PBEsol gives a 5-atom tungsten cluster supported on monolayer HfS2 in the 1T phase (lowest-energy isomer identified, without surface reaction) (remark: the same calculation in r2SCAN+rVV10 missed its lab check; rests on an intact structure that is metastable against reacting with the surface) a per-atom dissociation energy of the supported cluster into isolated adatoms of 0.59 eV, an energy required to detach a single atom from the cluster onto the bare surface as an isolated adatom of 0.95 eV, a formation energy per atom relative to the bulk metal of 2.88 eV, an E_bind per atom, free-atom reference (positive = stable) of 6.26 eV and a dissociation energy into adsorbed 3-atom and 2-atom clusters of 3.53 eV.

LDA predicts that Pca2₁ Hf0.5Zr0.5O2 with 6.25% Ge on the cation sites ((111)-oriented film at -1% epitaxial strain, biaxial, one Hf15Zr15Ge2O64 special quasirandom structure, uniform switching through the t-phase) (remark: the same calculation in r2SCAN+rVV10 missed its lab check; the tetragonal structure is distorted; real films switch at far lower fields) has a theoretical intrinsic coercivity from the steepest slope of the polarization-reversal path, forward of 8.9 MV/cm and an intrinsic coercive field for backward switching, from the steepest slope of the energy path of 9.5 MV/cm.

r2SCAN-D4//PBE0-D3(BJ) gives the gas-phase reaction Bi(SiH3)Cl2 → BiCl2 + SiH3 (remark: not checked against measurements) a bond dissociation energy at 298 K (as an enthalpy) of 184.6 kJ/mol.

r2SCAN+rVV10 gives the reaction Hf(NMe2)4 → HfC8H24N4(H)* (in which the surface's O-H bond parts, with what it took from the surface in brackets; Hf(NMe2)4 = tetrakis(dimethylamido)hafnium) at a full inhibitor layer of methanesulfonic acid (bound by MeSO3H + OH* → CH3SO3* + H2O; 4.2 per nm²) on non-crystalline HfO2 with 6.7 surface OH groups per square nanometer (surface cell area 1.19 nm²) (remark: one patch of a glass that a learned potential made; other bonds change too) a reacting N-H distance at the transition state of 1.37 angstrom and a reacting O-H distance at the transition state of 1.22 angstrom.

optB88-vdW//rev-vdW-DF2 predicts that an adlayer of PF3 on Si-terminated MnP-type RhSi(011) (axes b < a < c) (1.58 nm² cell) (remark: not checked against measurements) has an average adsorption energy per adsorbate at a coverage of 4.4 nm⁻² (negative if bound) of -1.08 eV and an average adsorption energy per adsorbate at a coverage of 5.1 nm⁻² (negative if bound) of -1.04 eV.

r2SCAN on HSE06 geometries predicts that tin replacing silicon adjacent to carbon replacing silicon in alpha-quartz silica (charge +1, spin 1/2, about C1 symmetry, nucleus: C with 3 O at 1.26 to 1.29 Å, part of the defect, 2.53 Å from the atom with the most spin) has a Voronoi spin population of the atom of -0.001 electrons.

optB88-vdW//rev-vdW-DF2 predicts that O3 adsorbed on Rh(111) precovered with 4.0 Cl per nm² (1.01 nm² cell) (remark: the same calculation in rev-vdW-DF2 missed its lab check on clean surfaces; an adsorbed state may be short-lived; it may split as it lands) has an E_ads (negative if bound) of -2.58 eV.

HSE06 predicts that an interstitial tantalum atom in α-alumina (remark: a lower state may be missing; the guest may have taken a host atom's site; spin-orbit coupling matters here, and is left out; less sure for a partly filled d or f shell; an unsure finite-size correction; the host's gap may be too narrow; this method missed its lab check) has a charge-state transition level (4+/5+) under the CBM of 4.98 eV.

r2SCAN+rVV10 predicts that an N atom (bonded to 2 C and Si, and to Si of the surface) of intact adsorbed SiH3(NEt2) on clean Si(100)-p(2×2) surface with asymmetric dimers (surface concentration Γ = 0.85 nm⁻²) (remark: at best metastable, as a reacted form is lower) has a d(N–C) of 1.51 angstrom, a d(N–Si) of 1.88 angstrom, a length of the N-Si bond to the substrate of 1.96 angstrom and a height above the topmost non-hydrogen atom of the adsorbate-free surface of 1.6 angstrom.

r²SCAN predicts that an O atom (bonded to 1 In, 1 Ga and 1 Zn; 3.07 Å from the defect) at an O vacancy holding one H (charge -1; as H on metal; the missing O was bonded to 1 In and 2 Ga; nearest metals Ga at 1.5 Å, Ga at 1.7 Å, In at 2.7 Å, Zn at 3.1 Å and In at 3.5 Å) in amorphous indium gallium zinc oxide with an atomic ratio of In:Ga:Zn = 1:3:2 (remark: such values missed their lab check; a learned potential made the glass; metals trap two of the electrons, and in HSE06 such forms are almost never as stable as charge +1) has a ¹⁷O C_Q of 5.22 MHz and an electric-field-gradient (EFG) asymmetry η of 0.21.

HSE06+rVV10 on r2SCAN+rVV10 geometries gives one K atom on free-standing monolayer 1H-MoS2 with two S vacancies, one in each face and as close as they can be (where it lands, in a periodic sheet of 79 atoms) a HOMO energy relative to the vacuum level on the atom's side of -4.97 eV and a bottom empty electronic level, measured from the vacuum level on the side where the atom sits of -3.77 eV.

DD-r2SCAN predicts that an oxygen monovacancy adjacent to silicon replacing lanthanum in A-lanthanum oxide (ground-state configuration in each charge state) (remark: not checked against measurements) has a lowest diagonal component of the elastic dipole tensor in its principal axes, for charge state +1 and a Fermi level at the valence band edge (positive if it swells the crystal) of -10.8 eV, an intermediate principal value of the elastic dipole tensor (positive = expansive) for charge state +1, Fermi level at the VBM of -9.2 eV and a largest elastic dipole eigenvalue at charge +1, Fermi energy at the valence-band maximum (positive if the lattice expands) of 4.4 eV.

harmonic transition-state theory on optB88-vdW//rev-vdW-DF2 predicts that the reaction Ru(acac)2(CO)2* → Ru(CH3C(O)CC(CH3)O)(acac)(CO)2* + H* on Al-terminated RuAl(100) precovered with 1.9 acac per nm² (1.61 nm² cell, acac: acetylacetonate) (remark: the same calculation in rev-vdW-DF2 missed its lab check on clean surfaces' barriers; the barrier may be too high, as the path starts above the reactants' lowest state; any barrier to entering the layer is left out; may be too fast, as any rise to the separated fragments isn't counted) has a log10(reaction probability per collision from the gas) at 300 °C, site blocking by the layer ignored of 0.0.

rev-vdW-DF2 gives Ru(Me-amd)2(CO)2 adsorbed on Ru(10-15) (Me-amd: N,N'-dimethylacetamidinate) (remark: some starts fell apart, so it may be short-lived) a max. C-C bond length (adsorbate) of 1.51 angstrom, a longest ruthenium-carbon bond length in the adsorbate of 1.95 angstrom and a longest carbon-oxygen bond length in the adsorbate of 1.25 angstrom.

transition-state theory on optB88-vdW//r2SCAN+rVV10 gives tricarbonyl(cycloheptatriene)molybdenum adsorbed on a full inhibitor layer of bis(dimethylamino)dimethylsilane (bound by SiMe2(NMe2)2 → SiC6H17N2* + ½ H2; 2.0 per nm²) on bare Mo(110) surface (surface cell area 1.54 nm²) (remark: not checked against measurements; it binds more strongly between the inhibitors; with estimated vibrations) an Arrhenius E_des for intact molecular desorption at 250 °C of 0.73 eV, a log10 k_des (k_des in s⁻¹) for desorption of the intact molecule at 150 °C of 9.2, a log10 k_des (k_des in s⁻¹) for desorption of the intact molecule at 250 °C of 10.9 and a log10 k_des (k_des in s⁻¹) for desorption of the intact molecule at 350 °C of 12.0.

a collision-limit estimate on ωB97M(2)//PBE0-D3(BJ) predicts that the gas-phase reaction BMe2(dmp) → BMe2 + dmp (dmp: 3-dimethylaminopropyl) (remark: not checked against measurements) has a common logarithm of an upper bound on the high-pressure-limit rate constant in s⁻¹ at 200 °C of -32.0, a common logarithm of an upper bound on the high-pressure-limit rate constant in s⁻¹ at 300 °C of -22.5 and a common logarithm of an upper bound on the high-pressure-limit rate constant in s⁻¹ at 400 °C of -15.8.